First-principles data

We ran HSE on Hf8Zr2C7N in Pm (intermediate pair) (remark: doubtful: it includes the strain energy of another functional's geometry) and found that its interaction energy of the pair (negative for attraction) is 0.052 eV.
We ran r2SCAN+D3(BJ) on a neutral Se vacancy (site 4 of 5) in Hf2ZrSn2Se10 in P-3m1 (45-atom cell, from the pure elements) and found that its defect formation energy is 3.50 eV.
When F substituting for O (FO) (6-fold site) in RbSr2BiO5 in Immm (1-in-20 replacement) is calculated with r²SCAN, the substitution energy is -0.66 eV.
When the (010) surface of La3Co2Ga3 in C2/m (8.7 Å film) is calculated with r²SCAN, the density of states within about 0.2 eV of the Fermi level is 0.717 states/eV per atom.
When InGa4As3Sb2 in R3m is calculated with GGA-PBEsol, the density of states within about 0.2 eV of the Fermi level is 0.031 states/eV per atom.
When Na substituting for Ca (NaCa) in Cs2Ca2PAs in P4mm (1-in-8 replacement) is calculated with r²SCAN, the net spin moment of the cell is 1 μB and the largest spin moment on one atom is 0.156 μB.
When the La2Pt3PdSn2 (11-20) surface in P3m1 (t_film = 6.9 Å) is calculated with r²SCAN, the work function is 3.58 eV.
We ran GGA-PBEsol on La2CoSi in R3m and found that its lattice constant a is 4.039 Å and its lattice constant c is 22.64 Å.
When the LiLaSn2 (100) surface in Cmcm (t_film = 11.3 Å) is calculated with GGA-PBEsol, the work function is 3.32 eV.
We ran LDA on IrPd2Te6 in P-31m and found that its density of states within about 0.2 eV of the Fermi level is 0.436 states/eV per atom.
We ran PBEsol+D3(BJ) on neutral antisite In on the P sublattice (InP) (next to 1 Al and 3 In) in InAl3P3As in R3m (32 atoms per supercell, pure elements as reference) (remark: doubtful: it includes the strain energy of another functional's geometry) and found that its defect formation energy is 2.53 eV.
When a neutral Ba vacancy (VBa) (next to 3 Ge and 1 Si) in ordered Ba2Si0.5Ge0.5 in R-3m (supercell size: 24 atoms) is calculated with r2SCAN50 (remark: doubtful: the run may have ended in a false, metastable or unconverged electronic or spin state), the computed widest gap near the Fermi level is 0.239 eV and the computed gap between filled and empty levels is 0.000 eV.
When the ZrNbMn4 (10-10) surface in P-3m1 (t_film = 4.2 Å) is calculated with HSE, the work function is 3.57 eV.
When the (101) surface of PtPd2Al in I4/mcm (6.7 Å film) is calculated with PET-OMAD-S (machine-learned potential), the surface energy is 1.62 J/m².
We ran LDA on the MgAl2GeN4 (100) surface in I-42m (t_film = 11.3 Å) and found that its ionization potential is 6.20 eV.
When Zn2Hg2SeTe2S in P1 is calculated with Stillinger-Weber (force field), the volume is 27.3 Å³ per atom.
When neutral interstitial C (C(i)) in Pd3Al in I4/mcm (32-atom cell, Al-rich growth conditions) is calculated with rev-vdW-DF2 (remark: doubtful: it includes the strain energy of another functional's geometry), the defect formation energy is 1.38 eV.
We ran BLYP on a neutral Si vacancy (VSi) in Ca2Ir3Si in R-3m (24 atoms per supercell, pure elements as reference) (remark: doubtful: it includes the strain energy of another functional's geometry) and found that its defect formation energy is 2.53 eV.
When Cu substituting for Zn (CuZn) (site 2 of 7) in MgZn7S4Se4 in P1 (1-in-14 replacement) is calculated with optPBE-vdW (remark: doubtful), the net spin moment of the cell is 0.226 μB and the largest spin moment on one atom is 0.070 μB.
When the (100) surface of CaMnRhP2 in I-4m2 (3.9 Å film) is calculated with r²SCAN, the largest spin moment on one atom is 3.729 μB.
We ran r²SCAN on Ta substituting for V in ZrNbV4 in F-43m (1 in 16) and found that its substitution energy is 0.09 eV.
When the ScSbTe3 (010) surface in Pnma (t_film = 8.4 Å) is calculated with r²SCAN, the computed band gap is 0.99 eV.
When the HfPdCuSi2 (100) surface in I-4m2 (t_film = 5.6 Å) is calculated with v2-sregTM, the work function is 4.70 eV.
We ran PBEsol+DMFT on the α-iron (110) surface (t_film = 7.9 Å) and found that its largest lasting moment of a d shell in the paramagnet is 2.150 μB and its largest instantaneous moment of a d shell is 2.552 μB.